Calculated properties

At the SevenNet-l3i5 (machine-learned potential) level, tetragonal MgSTe4Zn4 [I-4m2] shows a B0 of 47 GPa.
According to DFT-r2SCAN, tetragonal cadmium lead arsenide CdPbAs2 [I-42d] has a B0 of 49 GPa.
According to HSEsol, tetragonal intermetallic V2Al [I4/mmm] has a B0 of 174 GPa.
According to DFT-PBEsol, tetragonal intermetallic AlNb2Mo [P4/mmm] has a B0 of 183 GPa.
According to SevenNet-l3i5 (machine-learned potential), trigonal sodium beryllium lead phosphide Na2BePbP2 [P3m1] has a B0 of 36 GPa.
At the rev-vdW-DF2 level, orthorhombic SiTe [Cmc2_1] (P21 starting geometry) shows a B0 of 28 GPa.
According to MACE-MPA-0 (machine-learned potential), tetragonal intermetallic WIr3Ni4 [I4/mmm] has a B0 of 275 GPa.
At the MACE-MPA-0+D3(BJ) (machine-learned potential) level, monoclinic IrO8SSe [Cm] shows a B0 of 12 GPa.
At the DFT-PBEsol level, trigonal Al5As4Bi2In [P3m1] (cell parameters taken from InAl5As4Sb2) shows a B0 of 63 GPa.
According to DFT-PBEsol, tetragonal cesium scandium bromide Cs2ScBr5 [P4/mmm] (cell parameters taken from Cs2ScCl5) has a B0 of 23 GPa.
At the MACE-MPA-0 (machine-learned potential) level, monoclinic niobium vanadium silicide Nb2V2Si3 [C2/m] shows a B0 of 155 GPa.
According to PET-OMat-S (machine-learned potential), Co2NiGa [P4/mmm] (remark: doubtful: the cell is unstable against strain in DFT) has a B0 of 172 GPa.
At the DFT-r2SCAN level, NaErTe2 [R-3m] shows a B0 of 32 GPa.
At the EAM (force field) level, monoclinic intermetallic Co2Pd3Ni [C2/m] shows a B0 of 180 GPa.
According to SevenNet-0 (machine-learned potential), monoclinic strontium zirconium niobium oxide Sr2ZrNbO6 [C2/m] has a B0 of 150 GPa.
According to B3LYP, cubic KO3Ta has a B0 of 201 GPa. When it is measured, the bulk modulus is 235 GPa (cubic perovskite, adiabatic).